{"compound": "SnZrO4", "space_group": "Cmmm, orthorhombic", "system": "at 2 GPa", "method": "PET-OMAD-S (machine-learned potential)", "volume [Å³ per atom]": 12}
{"compound": "ZnTaGe2", "space_group": "P4/mmm, tetragonal", "method": "PBEsol", "density of states within about 0.2 eV of the Fermi level [states/eV per atom]": 0.433, "mean Fermi velocity [10⁵ m/s]": 7.701, "Drude plasma energy (mean over directions) [eV]": 7.227, "Drude plasma energy (in the basal plane) [eV]": 7.442, "Drude plasma energy (along c) [eV]": 6.776, "resistivity times mean free path, ρλ (mean over directions) [10⁻¹⁶ Ω m²]": 8.604}
{"compound": "CrSrF6", "space_group": "P312, trigonal", "method": "PBEsol+U", "remark": "without LO-TO splitting", "top optical phonon [cm⁻¹]": 605}
{"compound": "PtZn2O4", "space_group": "Cmmm, orthorhombic", "method": "PBEsol", "volume [Å³ per atom]": 11}